| crystal | symmetry | case | method | remark | result |
|---|---|---|---|---|---|
| 3C-SiC | F-43m | F on C's site, charge +2, 1 unpaired electron, no free-carrier scattering, 1e20 defects/cm³ | PBEsol (partly with r²SCAN force constants) + T-matrix and Boltzmann transport | the same calculation in r2SCAN missed its lab check on dopants that give free carriers; the defect's scattering is probably a little low; leaves out scattering by the defect's spin or reorientation; from a small supercell, whose images affect the defect strongly; rough, as an atom is too loosely held to be harmonic | mean phonon-defect scattering rate (2 THz) 3.7 ns⁻¹; mean phonon-defect scattering rate (3 THz) 580 ns⁻¹; mean phonon-defect scattering rate (4 THz) 18 ns⁻¹; mean phonon-defect scattering rate (6 THz) 100 ns⁻¹; mean phonon-defect scattering rate (8 THz) 140 ns⁻¹; mean phonon-defect scattering rate (12 THz) 94 ns⁻¹ |
| GaInZnO4 | R3m | Fe atom occupying a Zn lattice site (FeZn), modeled as ordered, net defect charge +1 e, 2S = 5, defects at 1 × 10²⁶ m⁻³, scattering by free carriers omitted | r²SCAN + T-matrix and Boltzmann transport | this method missed its lab check on dopants that give free carriers; the defect's scattering is probably a little low; leaves out scattering by the defect's spin or reorientation; the real, disordered material conducts heat much less well | mean phonon-defect scattering rate (0.5 THz) 0.0024 ns⁻¹; mean phonon-defect scattering rate (1 THz) 0.050 ns⁻¹; mean phonon-defect scattering rate (1.5 THz) 0.42 ns⁻¹; mean phonon-defect scattering rate (2 THz) 1.4 ns⁻¹ |